DFT-PBEsol run on Nb4WCr3N4 [Amm2, no. 38], neutral chromium-site vacancy (14-fold site), 24-atom cell finished: N(E) within ~0.4 eV of EF = 0.474 states/eV per atom